Relaxed structures from a DFT study of interstitial H in amorphous In-Sn oxide (In:Sn = 1:1)

They can include metastable forms and reference structures, such as a clean host or a free molecule. Learned potentials proposed many of the starting structures, and made any amorphous part.

A periodic cell (HIn28O98Sn28, charge -1), relaxed in HSE06:
155
Lattice="12.6135 0 0 0 12.6135 0 0 0 12.6135" pbc="T T T"
Sn 6.653 7.889 0.041
Sn 3.697 5.584 0.078
O 5.718 6.031 0.059
O 1.58 5.465 0.237
O 3.215 10.09 0.283
O 5.244 0.962 0.45
O 9.719 9.455 0.395
O 6.731 3.012 0.529
In 9.784 7.089 0.526
In 4.795 11.504 0.474
O 3.916 3.569 0.733
In 11.571 10.454 0.822
In 12.484 0.883 0.861
O 0.793 11.593 0.906
O 8.235 0.204 0.99
O 1.586 2.011 0.991
In 7.157 4.952 1.083
In 0.801 3.924 1.273
O 10.667 5.26 1.289
O 5.352 8.796 1.262
Sn 8.262 10.818 1.391
O 9.679 2.713 1.513
O 7.874 7.074 1.495
Sn 3.372 8.455 1.659
Sn 5.282 2.423 1.87
O 1.411 8.174 1.865
O 3.718 6.436 1.971
O 6.215 11.414 2.084
O 10.006 11.327 2.27
O 11.578 9.137 2.507
In 9.6 0.844 2.665
O 5.671 4.241 2.782
O 11.761 0.706 2.857
O 12.149 3.502 2.897
Sn 10.231 4.125 2.91
O 8.272 4.86 2.932
O 8.051 9.576 2.962
O 4.444 0.926 3.114
O 6.88 1.894 3.066
O 1.986 4.225 3.078
O 3.789 9.7 3.184
In 5.933 9.55 3.266
In 3.844 5.017 3.452
Sn 0.438 8.502 3.648
Sn 6.365 0.079 3.823
In 7.899 6.808 3.77
In 10.012 9.707 3.768
O 6.029 7.59 3.886
O 9.458 2.547 4.018
O 9.733 7.618 4.034
O 1.141 10.459 4.082
O 8.344 12.469 4.129
O 12.555 6.591 4.159
Sn 0.89 3.181 4.346
In 7.204 3.584 4.305
In 0.133 12.265 4.318
O 1.65 1.343 4.475
O 4.033 3.239 4.749
O 2.133 8.059 4.663
O 10.3 4.856 4.819
O 5.947 10.99 4.764
Sn 3.669 1.256 4.981
Sn 2.902 9.916 5.013
O 10.917 11.155 5.067
O 6.908 5.541 5.383
O 3.739 5.798 5.406
O 5.678 1.063 5.496
Sn 10.912 6.736 5.458
O 11.922 8.676 5.543
O 3.284 11.935 5.528
O 12.078 2.88 5.708
In 1.504 6.413 5.747
In 5.357 7.218 5.796
Sn 10 3.031 5.885
O 1.641 4.238 5.989
O 4.428 9.095 5.991
In 9.165 11.946 5.994
O 8.036 3.337 6.243
O 10.153 1.088 6.407
O 0.269 12.103 6.501
Sn 3.843 4.067 6.58
O 12.237 5.919 6.739
O 9.339 6.757 6.676
O 9.684 9.72 6.819
In 5.909 10.412 6.795
O 6.907 8.506 6.865
O 2.013 9.991 6.906
Sn 11.645 10.197 6.927
O 3.378 1.966 6.964
O 7.533 11.666 7.103
O 5.667 3.543 7.282
In 2.193 11.982 7.294
In 6.288 1.538 7.401
Sn -0.001 4.081 7.374
Sn 7.127 5.035 7.376
O 5.37 6.133 7.597
In 11.745 0.907 7.696
O 2.093 6.799 7.69
O 10.679 3.462 7.755
Sn 8.736 8.274 7.831
O 0.687 2.254 8.126
O 10.978 11.66 8.298
O 2.997 4.182 8.369
O 12.484 9.12 8.441
O 5.464 12.37 8.366
O 7.985 1.324 8.51
In 1.96 8.733 8.53
H 5.242 9.706 8.493
O 7.597 6.811 8.774
In 5.748 7.841 8.847
Sn 2.639 2.24 8.925
O 2.736 0.186 9.002
O 8.087 4.35 8.972
O 0.488 4.729 9.224
In 7.599 11.958 9.184
In 9.277 2.68 9.341
O 10.159 7.483 9.304
O 7.961 9.642 9.268
Sn 2.234 5.827 9.435
O 3.648 7.811 9.454
O 11.05 1.416 9.705
In 8.982 5.904 10.134
Sn 4.506 12.574 10.127
O 4.229 1.964 10.204
Sn 11.793 8.276 10.185
O 2.438 10.086 10.17
O 1.02 7.341 10.259
In 12.351 3.075 10.379
Sn 11.019 12.019 10.418
O 0.378 12.053 10.436
O 10.498 4.203 10.494
O 10.737 9.923 10.526
O 1.686 2.56 10.657
O 8.998 11.749 10.704
O 6.487 0.337 10.778
O 3.443 5.151 10.802
O 5.707 8.208 10.949
O 4.991 10.833 11.033
Sn 3.91 9.069 11.066
Sn 8.821 9.674 11.079
O 8.831 2.284 11.411
O 8.399 7.676 11.494
Sn 1.552 11.102 11.717
O 3.113 12.532 11.789
O 11.45 7.181 11.907
O 0.31 9.414 11.951
In 3.076 2.034 12.117
O 8.666 5.164 12.169
Sn 7.309 1.323 12.251
O 3.133 7.623 12.333
Sn 10.013 3.665 12.411
O 11.058 12.347 12.434
O 11.93 2.936 12.473
In 0.87 7.413 12.537
O 7.287 9.983 12.453

A periodic cell (HIn28O98Sn28, charge -1), relaxed in r2SCAN:
155
Lattice="12.6135 0 0 0 12.6135 0 0 0 12.6135" pbc="T T T"
Sn 3.831 5.606 0.012
O 1.739 5.354 0.058
In 5.326 11.56 0.137
Sn 6.73 7.822 0.158
O 3.444 10.169 0.161
O 6.852 2.806 0.361
O 3.99 3.591 0.442
O 9.684 9.563 0.446
In 12.46 0.878 0.729
O 4.565 0.853 0.804
In 9.963 7.303 0.866
In 11.594 10.415 0.928
O 0.797 11.555 0.953
O 1.762 1.789 1.087
In 7.311 4.819 1.11
O 8.496 0.144 1.161
In 1.107 3.819 1.275
O 10.663 5.316 1.369
O 5.439 8.743 1.368
O 9.751 2.719 1.469
O 7.927 6.998 1.627
Sn 3.424 8.5 1.614
Sn 8.338 10.777 1.575
Sn 5.366 2.475 1.694
O 1.428 8.16 1.78
O 3.755 6.456 1.915
O 6.332 11.502 2.175
O 11.347 8.668 2.311
O 5.713 4.299 2.523
O 10.187 11.147 2.494
Sn 2.763 0.349 2.675
O 11.831 0.717 2.75
In 9.734 0.771 2.773
O 12.251 3.579 2.825
O 6.891 1.823 2.967
Sn 10.238 4.077 2.959
O 2.22 4.147 3.089
O 8.244 4.689 3.077
O 8.056 9.519 3.098
O 3.739 9.654 3.226
O 4.229 1.74 3.26
In 5.894 9.623 3.315
In 4.016 5.167 3.518
Sn 0.338 8.305 3.515
O 0.86 10.327 3.825
In 7.697 6.669 3.854
Sn 6.619 0.137 4.033
O 9.676 2.407 4.049
In 10.031 9.545 3.982
H 4.235 2.363 4.058
O 5.894 7.685 4.081
O 12.53 6.436 4.164
O 9.559 7.466 4.154
O 1.663 1.395 4.275
Sn 0.909 3.243 4.333
In 12.583 12.186 4.272
O 8.554 12.348 4.299
In 6.87 3.413 4.537
O 2.035 8.061 4.611
O 5.944 11.069 4.837
O 4.707 3.635 4.877
O 10.386 4.763 4.881
O 3.213 11.857 4.947
Sn 2.627 9.963 4.982
O 10.971 11.111 5.278
O 3.66 5.984 5.448
O 11.675 8.574 5.364
O 6.34 1.401 5.543
O 6.779 5.554 5.457
Sn 10.792 6.634 5.521
O 12.119 2.792 5.734
In 1.501 6.418 5.754
Sn 10.06 2.936 5.925
O 1.6 4.275 5.969
In 5.198 7.449 6.036
O 0.477 12.599 6.223
In 2.473 0.578 6.271
O 8.186 3.466 6.254
In 9.248 11.854 6.316
O 4.062 9.308 6.371
O 1.318 10.028 6.639
Sn 4.232 4.331 6.713
O 10.04 1.11 6.81
O 12.195 6.029 6.823
O 9.101 6.607 6.835
In 5.822 10.534 6.833
O 6.775 8.655 6.928
O 9.721 9.568 6.948
Sn 11.798 9.993 6.944
O 3.698 2.161 7.025
Sn 12.6 4.13 7.342
Sn 7.496 5.106 7.342
O 7.545 11.628 7.348
In 6.052 1.566 7.577
O 5.931 3.651 7.576
O 5.219 6.041 7.591
In 11.958 0.835 7.693
O 2.133 6.933 7.691
O 10.702 3.555 7.777
Sn 8.526 8.294 7.973
O 0.727 2.385 8.187
O 11.207 11.553 8.237
O 5.23 12.123 8.221
In 2.108 8.967 8.256
O 2.401 0.263 8.415
O 3.032 4.295 8.352
O 12.549 8.933 8.51
Sn 2.708 2.319 8.851
O 7.442 6.723 8.921
O 7.607 1.331 8.954
O 8.312 4.349 9.03
In 9.311 2.547 9.212
O 0.476 4.801 9.203
O 3.852 8.204 9.24
Sn 2.148 5.873 9.379
O 10.078 7.514 9.362
O 7.858 9.671 9.412
In 5.407 6.77 9.52
In 7.258 11.897 9.457
O 11.123 1.377 9.638
Sn 3.794 12.162 9.681
O 4.26 1.583 9.962
O 2.522 10.31 9.995
Sn 11.796 8.239 10.223
In 12.457 3.061 10.335
In 9.094 5.878 10.25
O 1.087 7.31 10.353
Sn 11.025 11.993 10.4
O 10.752 4.332 10.592
O 3.814 5.647 10.551
O 10.727 9.92 10.552
O 5.082 10.859 10.638
O 0.37 12.174 10.583
O 1.885 2.752 10.66
O 8.984 11.824 10.726
Sn 3.993 9.147 10.998
O 5.742 8.162 11.07
Sn 8.808 9.701 11.161
O 6.539 0.135 11.432
O 9.266 2.271 11.36
O 2.949 12.465 11.51
O 8.478 7.698 11.666
Sn 1.527 11.05 11.747
O 0.354 9.389 11.928
In 3.241 1.872 12.006
O 11.46 7.196 11.978
Sn 7.901 1.25 12.245
O 8.68 5.04 12.162
O 3.189 7.668 12.29
O 12.159 2.901 12.498
Sn 10.248 3.793 12.458
In 0.931 7.322 12.51
O 11.008 12.271 12.463
O 5.864 5.944 12.601
O 7.235 10.077 12.563

A periodic cell (HIn28O98Sn28, charge -1), relaxed in HSE06:
155
Lattice="12.6135 0 0 0 12.6135 0 0 0 12.6135" pbc="T T T"
Sn 3.823 5.618 0.013
O 5.852 5.956 0.002
O 1.739 5.368 0.082
In 5.342 11.588 0.135
Sn 6.721 7.827 0.157
O 3.461 10.171 0.173
O 6.846 2.825 0.389
O 3.988 3.601 0.418
O 9.689 9.555 0.447
In 12.465 0.87 0.741
O 4.589 0.879 0.768
In 9.938 7.29 0.835
In 11.596 10.41 0.912
O 0.79 11.552 0.934
O 1.739 1.814 1.064
In 7.296 4.836 1.113
O 8.514 0.149 1.169
In 1.088 3.824 1.267
O 10.625 5.307 1.361
O 5.447 8.735 1.379
O 9.744 2.718 1.46
O 7.925 7.002 1.62
Sn 3.434 8.506 1.617
Sn 8.345 10.78 1.565
Sn 5.339 2.492 1.689
O 1.445 8.152 1.797
O 3.762 6.463 1.913
O 6.345 11.509 2.164
O 11.369 8.688 2.332
O 5.688 4.303 2.521
O 10.188 11.147 2.478
Sn 2.738 0.353 2.743
O 11.848 0.69 2.766
In 9.757 0.759 2.776
O 12.243 3.595 2.818
Sn 10.223 4.075 2.948
O 6.848 1.83 2.977
O 2.2 4.164 3.076
O 8.226 4.69 3.071
O 8.065 9.548 3.095
O 4.202 1.771 3.246
O 3.744 9.632 3.242
In 5.9 9.637 3.313
In 3.99 5.163 3.514
Sn 0.352 8.306 3.524
O 0.867 10.318 3.848
In 7.705 6.663 3.86
In 10.044 9.528 3.948
Sn 6.64 0.147 4.035
H 4.223 2.377 4.044
O 9.697 2.405 4.029
O 5.943 7.717 4.104
O 12.536 6.449 4.176
O 9.551 7.471 4.176
O 1.683 1.446 4.305
Sn 0.903 3.271 4.323
In 12.559 12.146 4.292
O 8.565 12.367 4.296
In 6.846 3.418 4.542
O 2.021 8.07 4.644
O 5.948 11.094 4.828
O 4.708 3.655 4.892
O 10.371 4.769 4.859
O 3.169 11.866 4.944
Sn 2.629 9.961 5.002
O 10.956 11.068 5.28
O 3.655 5.991 5.431
O 11.674 8.556 5.382
O 6.348 1.4 5.548
O 6.79 5.566 5.475
Sn 10.798 6.627 5.514
O 12.114 2.826 5.707
In 1.497 6.425 5.776
Sn 10.068 2.927 5.904
O 1.586 4.289 5.96
In 5.203 7.462 6.028
O 0.479 0.003 6.208
O 8.201 3.471 6.219
In 2.465 0.601 6.271
O 4.098 9.331 6.335
In 9.259 11.85 6.299
Sn 4.247 4.366 6.72
O 1.312 10.006 6.666
O 10.079 1.089 6.75
O 12.184 5.998 6.814
O 9.113 6.597 6.847
In 5.847 10.539 6.824
O 3.724 2.159 7.039
O 6.773 8.655 6.951
O 9.735 9.538 6.995
Sn 11.782 9.952 6.961
Sn 12.599 4.107 7.328
Sn 7.544 5.102 7.324
O 7.582 11.589 7.342
In 6.04 1.599 7.57
O 5.951 3.689 7.563
O 5.143 6.079 7.586
In 11.957 0.818 7.69
O 2.108 6.938 7.718
O 10.711 3.509 7.761
Sn 8.518 8.28 7.984
O 0.741 2.361 8.147
O 11.227 11.536 8.228
O 3.032 4.287 8.346
In 2.072 8.966 8.303
O 5.274 12.118 8.25
O 2.443 0.259 8.404
O 12.531 8.914 8.535
Sn 2.709 2.314 8.844
O 7.626 1.335 8.896
O 7.418 6.692 8.899
O 8.346 4.342 9.004
In 9.318 2.541 9.224
O 0.481 4.76 9.187
O 3.846 8.247 9.251
Sn 2.13 5.853 9.378
O 10.064 7.484 9.39
O 7.864 9.643 9.423
In 7.3 11.919 9.434
In 5.38 6.802 9.495
O 11.124 1.362 9.633
Sn 3.813 12.175 9.691
O 4.247 1.589 9.968
O 2.527 10.315 10.016
In 9.071 5.857 10.247
Sn 11.78 8.208 10.236
In 12.445 3.045 10.336
O 1.055 7.269 10.363
Sn 11.035 11.964 10.389
O 3.789 5.673 10.549
O 1.867 2.726 10.639
O 10.746 4.314 10.596
O 10.735 9.89 10.57
O 0.367 12.129 10.551
O 5.07 10.881 10.674
O 9.013 11.784 10.681
Sn 3.997 9.166 11.014
O 5.727 8.155 11.075
Sn 8.812 9.693 11.159
O 6.6 0.133 11.439
O 9.24 2.268 11.364
O 2.93 12.473 11.498
O 8.465 7.7 11.675
Sn 1.525 11.053 11.74
O 0.371 9.387 11.939
In 3.218 1.873 12.01
O 11.47 7.206 12.005
O 8.667 5.028 12.155
Sn 7.891 1.283 12.297
O 3.189 7.681 12.297
O 11.032 12.267 12.445
O 12.138 2.894 12.493
Sn 10.236 3.786 12.454
In 0.945 7.337 12.518
O 7.254 10.075 12.564

A periodic cell (In28O98Sn28), relaxed in r2SCAN:
154
Lattice="12.6135 0 0 0 12.6135 0 0 0 12.6135" pbc="T T T"
O 1.804 5.423 0.033
Sn 3.9 5.654 0.032
O 7.326 10.088 0.018
In 5.522 11.602 0.071
O 11.182 12.07 0.134
Sn 6.803 7.876 0.184
O 3.627 10.273 0.199
O 4.093 3.643 0.449
O 6.93 2.8 0.461
O 4.765 0.934 0.617
O 9.714 9.586 0.597
In 12.594 0.877 0.769
In 10.04 7.269 0.889
In 7.323 4.851 1.13
O 8.626 0.089 1.237
O 1.924 1.959 1.225
In 11.63 10.282 1.207
In 1.107 3.963 1.304
O 10.723 5.27 1.357
O 5.493 8.754 1.42
O 1.603 12.029 1.436
O 9.778 2.682 1.499
O 7.975 7.03 1.672
Sn 3.489 8.468 1.663
Sn 8.398 10.743 1.744
Sn 5.405 2.45 1.77
O 3.904 6.463 1.921
O 1.547 7.973 1.918
O 11.451 8.367 2.154
O 6.371 11.53 2.172
O 5.72 4.301 2.529
Sn 2.619 0.61 2.747
O 11.889 0.652 2.784
O 12.265 3.594 2.829
O 10.261 11.009 2.803
In 9.77 0.785 2.872
Sn 10.255 4.091 2.978
O 6.924 1.948 3.105
O 2.196 4.388 3.098
O 8.276 4.734 3.081
O 4.479 1.158 3.195
O 3.707 9.701 3.216
O 7.996 9.566 3.309
In 5.852 9.671 3.354
Sn 0.276 8.183 3.542
In 4.068 5.199 3.561
O 0.72 10.231 3.692
In 7.716 6.755 3.874
Sn 6.354 0.219 3.962
O 9.794 2.434 4.124
O 5.876 7.725 4.122
O 1.827 1.737 4.228
O 12.554 6.332 4.296
O 9.532 7.583 4.326
In 12.346 11.965 4.317
O 8.383 12.432 4.258
Sn 0.919 3.51 4.37
In 6.901 3.57 4.538
O 2.756 11.974 4.518
In 9.759 9.689 4.566
O 1.996 8.083 4.657
O 5.715 11.159 4.843
O 4.792 3.701 4.915
O 10.336 4.87 4.886
Sn 2.539 9.986 4.911
O 11.742 8.59 5.353
O 6.832 5.599 5.479
O 3.658 6.043 5.469
O 10.888 11.187 5.603
Sn 10.777 6.702 5.651
O 6.52 1.135 5.82
O 12.17 3.002 5.765
In 1.513 6.495 5.867
Sn 10.138 3.113 5.977
O 0.439 0.222 6.063
In 2.43 0.702 6.104
O 1.68 4.359 6.08
In 5.168 7.479 6.062
O 8.199 3.436 6.254
O 4.01 9.398 6.323
In 8.42 0.242 6.364
O 1.326 10.161 6.636
Sn 4.225 4.386 6.716
In 5.87 10.51 6.817
O 10.098 1.28 6.906
O 3.662 2.193 6.946
O 12.203 6.098 6.947
O 9.076 6.491 6.944
O 9.859 9.178 6.95
O 6.736 8.598 7.037
Sn 11.774 9.986 7.037
Sn 0.034 4.196 7.439
Sn 7.504 5.061 7.382
O 7.765 11.233 7.386
O 5.916 3.671 7.607
O 5.226 6.068 7.612
In 11.992 0.754 7.723
In 5.823 1.614 7.807
O 2.208 6.991 7.777
O 10.737 3.669 7.859
Sn 8.51 8.213 8.051
O 0.714 2.401 8.238
In 2.17 9.065 8.249
O 5.282 12.058 8.155
O 2.417 0.253 8.321
O 3.067 4.306 8.398
O 12.611 8.818 8.454
O 11.622 11.479 8.524
O 7.786 1.142 8.611
Sn 2.717 2.311 8.795
O 7.458 6.646 9.015
O 8.303 4.22 9.068
In 9.4 2.458 9.2
O 3.945 8.357 9.215
O 0.531 4.839 9.314
Sn 2.199 5.909 9.447
O 10.082 7.377 9.385
In 7.469 11.781 9.447
In 5.432 6.846 9.52
O 8.025 9.594 9.536
Sn 3.843 12.137 9.59
O 11.243 1.303 9.722
O 4.438 1.585 9.653
Sn 11.81 8.036 10.104
O 2.53 10.397 10.107
In 9.082 5.758 10.278
In 12.537 3.014 10.384
O 1.163 7.419 10.416
O 2.006 2.73 10.647
O 10.83 4.295 10.643
O 3.868 5.736 10.575
O 5.181 10.903 10.6
Sn 11.287 11.915 10.594
O 11.006 9.799 10.73
O 9.242 11.734 10.747
Sn 4.067 9.218 11.011
O 5.797 8.206 11.098
O 0.541 12.49 11.206
Sn 9.006 9.691 11.274
O 6.796 0.132 11.363
O 9.339 2.217 11.371
O 3.172 12.6 11.436
O 8.594 7.695 11.747
In 3.348 1.968 12.029
O 11.576 7.261 11.983
Sn 1.858 11.22 12.092
O 8.718 4.985 12.195
O 3.241 7.764 12.319
Sn 8.002 1.273 12.386
Sn 10.302 3.752 12.488
O 0.641 9.708 12.533
O 12.252 2.868 12.551
O 5.936 5.989 12.589
In 0.979 7.459 12.585
